Computed values

Compound; System; Method; Remark; Result
amorphous Ga-Zn mixed oxide with a molar Ga-to-Zn ratio of 1:1; "O atom (bonded to 1 Ga and 3 Zn; 3.50 Å from the defect) at interstitial H (charge -1; as a hydroxyl; nearest metals Zn at 2.3 Å, Zn at 2.5 Å, Zn at 2.6 Å, Zn at 2.6 Å and Ga at 2.8 Å)"; r2SCAN; "such values missed their lab check; a learned potential made the glass; metals trap two of the electrons"; "¹⁷O C_Q 1.14 MHz; ηQ 0.50"
amorphous In-Ga mixed oxide with a molar In-to-Ga ratio of 1:2; O atom (bonded to 1 In and 3 Ga at 1.86 to 2.23 Å), defect-free, melt-quenched sample 8; HSE06 on r²SCAN geometries; "such values missed their lab check; a learned potential made the glass"; ¹⁷O C_Q 2.51 MHz
amorphous In-Ga mixed oxide with a molar In-to-Ga ratio of 3:1; "O atom (bonded to 2 In and 2 Ga; 3.75 Å from the defect) at two interstitial H from a split H2 (charge 0; as one H on metal and a hydroxyl; the metals nearest to either H are In at 1.9 Å, In at 2.4 Å, Ga at 2.4 Å, In at 2.5 Å and In at 2.9 Å)"; LAK on r²SCAN geometries; "such values missed their lab check; a learned potential made the glass"; ¹⁷O C_Q -2.11 MHz
amorphous In-Ga-Zn oxide (In:Ga:Zn = 3:1:1); O atom (bonded to 4 In at 2.11 to 2.52 Å), defect-free, quenched sample 8; HSE06 on r²SCAN geometries; "such values missed their lab check; a learned potential made the glass"; ¹⁷O C_Q 3.36 MHz